Calculated properties

An O atom (bonded to 1 Ga and 2 Zn; 1.61 Å from the defect) at interstitial H (charge -1; as a hydroxyl; nearest metals Ga at 2.4 Å, Zn at 2.5 Å, Zn at 2.5 Å, Zn at 2.7 Å and Ga at 2.7 Å) in amorphous In-Ga-Zn oxide (In:Ga:Zn = 1:3:2) was studied in LAK on r2SCAN geometries (remark: such values missed their lab check; a learned potential made the glass; metals trap two of the electrons, and in HSE06 such forms are almost never as stable as charge +1; includes a lasting rearrangement of the glass), where its quadrupole coupling C_Q of ¹⁷O equals 2.93 MHz. Within HSE06 on r2SCAN geometries, an O atom (bonded to 1 In, 1 Ga and 2 Zn; 2.49 Å from the defect) at interstitial H (charge +1; as a hydroxyl; nearest metals Ga at 2.4 Å, Zn at 2.4 Å, Zn at 2.6 Å, Zn at 2.9 Å and Zn at 3.2 Å) in amorphous InGaZnO$_{4}$ cooled from the melt at 270 K/ps (remark: such values missed their lab check; a learned potential made the glass) is found to have a quadrupole coupling C_Q of ¹⁷O of 2.59 MHz. An O atom (bonded to 1 In and 3 Zn; 3.11 Å from the defect) at an O vacancy holding one H (charge +1; as H on metal; the missing O was bonded to 3 In; nearest metals In at 2.1 Å, In at 2.2 Å, In at 2.9 Å, In at 3.5 Å and Zn at 3.6 Å) in amorphous In-Zn oxide (In:Zn = 1:5) was studied in r2SCAN meta-GGA (remark: such values missed their lab check; a learned potential made the glass), where its quadrupole coupling C_Q of ¹⁷O equals 3.46 MHz and its field-gradient asymmetry η equals 0.10. An O atom (bonded to 2 Ga and 1 Zn at 1.84 to 1.96 Å) in amorphous oxide of Ga and Zn in the atomic ratio 2:1 (no defects, quench #1) was studied in r2SCAN meta-GGA (remark: such values missed their lab check; a learned potential made the glass), where its quadrupole coupling C_Q of ¹⁷O equals 6.05 MHz and its field-gradient asymmetry η equals 0.54.